Computed values

At the r2SCAN+rVV10 level, CsSb2 (C2/m) shows a density of 4.84 g/cm³, an energy above competing phases of -17 meV/atom and a cohesive energy of 2.57 eV/atom. According to r2SCAN, NaCu4S4 (P-3m1) has a density of 4.46 g/cm³, an energy above competing phases of 4 meV/atom, a cohesive energy of 3.64 eV/atom and a states at Fermi level of 0.24 per eV per atom. At the PBE level, CrF2 (P4/nbm) shows a density of 2.53 g/cm³, an energy above competing phases of 138 meV/atom and a cohesive energy of 4.36 eV/atom. Experimentally, CrF2 (P21/c) has a cohesive energy of 4.75 eV per atom (heats of formation). Experimentally, CrF2 (monoclinic, P21/c) has a density of 3.79 g/cm³. At the r2SCAN level, BaSrZr2O6 (Imm2) shows a density of 5.80 g/cm³, an energy above competing phases of 13 meV/atom and a cohesive energy of 6.81 eV/atom. According to r2SCAN, EuNb4S5 (P-6m2) has a density of 6.64 g/cm³, an energy above competing phases of 215 meV/atom, a cohesive energy of 5.46 eV/atom and a states at Fermi level of 0.48 per eV per atom. At the r2SCAN level, SrGeN2 (P21/c) shows a density of 5.14 g/cm³ and a cohesive energy of 4.52 eV/atom. According to r2SCAN, SrAlPO (P63mc) has a density of 3.46 g/cm³, an energy above competing phases of 18 meV/atom and a cohesive energy of 5.01 eV/atom. At the r2SCAN+rVV10 level, MnHfN2 (P3m1) shows a density of 8.93 g/cm³ and a cohesive energy of 6.33 eV/atom.